Simulation summary

compound	case	method	minimum S–F bond length [Å]	length of the longest sulfur–fluorine bond [Å]	height above the topmost non-hydrogen atom of the adsorbate-free surface [Å]
clean (-111)-oriented monoclinic ZrO2 surface	S atom (bonded to 6 F) of intact adsorbed SF6, adsorbed at a surface density of 0.75 × 10¹⁴ per cm²	r2SCAN+rVV10	1.56	1.60	2.5